Computed values

zinc-blende GaP, Ga vacancy complexed with Si incorporated on the Ga sublattice, spin-3/2 center with charge +1, near-Cs symmetry | HSE06 hybrid DFT (remark: such values missed their lab check; the ground state is unsure; not corrected for spin contamination; values under 150 MHz may be the supercell's) | ZFS parameter D (spin-spin only) 375 MHz | spin-spin ZFS parameter abs(E$_{SS}$) 12 MHz
4H-SiC (P63mc), Mg on Si's site next to P on C's site, 4H polytype, charge +2, spin 3/2, on the quasi-cubic site of C and the quasi-cubic site of Si, about C3v symmetry | PBEsol on HSE06 geometries (remark: such values missed their lab check; not corrected for spin contamination) | ZFS parameter D (spin-spin only) 321 MHz | spin-spin ZFS parameter abs(E$_{SS}$) 0.00 MHz
C (#227), substitutional Be impurity, net charge +1, spin state S = 3/2, defect symmetry ~Td | r²SCAN on HSE06 geometries (remark: such values missed their lab check; not corrected for spin contamination; values under 150 MHz may be the supercell's) | ZFS parameter D (spin-spin only) 0.00 MHz | spin-spin ZFS parameter abs(E$_{SS}$) 0.00 MHz
h-BN (#194), C incorporated on the N sublattice complexed with Be incorporated on the B sublattice, charge 0, S = 1, close to C₂ᵥ site symmetry, experimental lattice parameters | PBEsol on HSE06 geometries (remark: such values missed their lab check; the ground state is unsure; not corrected for spin contamination) | ZFS parameter D (spin-spin only) 14673 MHz | spin-spin ZFS parameter abs(E$_{SS}$) 162 MHz
wurtzite AlN, N interstitial complexed with B incorporated on the Al sublattice, charge q = +1, electron spin 1, symmetry ≈ Cs | PBEsol on HSE06 geometries (remark: such values missed their lab check; the ground state is unsure; not corrected for spin contamination; values under 150 MHz may be the supercell's) | ZFS parameter D (spin-spin only) 14182 MHz | spin-spin ZFS parameter abs(E$_{SS}$) 112 MHz
α-quartz GeO2 (P3121), N on O's site next to Y on Ge's site, charge 0, spin 1, about C1 symmetry | DD-PBE0 on HSE06 geometries (remark: such values missed their lab check; not corrected for spin contamination; values under 150 MHz may be the supercell's) | ZFS parameter D (spin-spin only) 52628 MHz | spin-spin ZFS parameter abs(E$_{SS}$) 75 MHz